Calculated properties

1. trigonal C2Ga2Nb3V [P3m1, No. 156], (11-20) surface plane, 7.7 Å film: MACE-MPA-0 (machine-learned potential) surface energy 2.19 J/m²
2. Ca3Ag2Ge4 [C2/m], (010) surface, 6.5 Å film: PBEsol surface energy 0.94 J/m²
3. tetragonal At2Cl2Cs2Pb [I4/mmm, No. 139], (100) surface plane, 11.3 Å film: HSE06 surface energy 0.11 J/m²
4. monoclinic Pt3Sn4 [C2/m, No. 12], (001) surface plane, 10.8 Å film: PET-OMat-S (machine-learned potential) surface energy 0.70 J/m²
5. cubic tantalum (Ta) [Im-3m, No. 229], (001) surface plane, 4.9 Å film: WC (remark: doubtful: it includes the strain energy of another functional's geometry) surface energy 2.69 J/m² [experiment: Ta (Im-3m): mean surface energy = 2.5 J/m² (at the melting point)]
6. cubic AlCuIrTi [F-43m, No. 216], (110) surface plane, 4.3 Å film: vdW-DF-cx (remark: doubtful: it includes the strain energy of another functional's geometry) surface energy 2.35 J/m²
7. tetragonal CuNbRu [I4mm, No. 107], (110) surface plane, 11.4 Å film: PBEsol surface energy 2.20 J/m²
8. BeZnTe2 [P3m1], (11-20) surface, 4.1 Å film: PBEsol+D3(BJ) (remark: doubtful: it includes the strain energy of another functional's geometry) surface energy 0.53 J/m²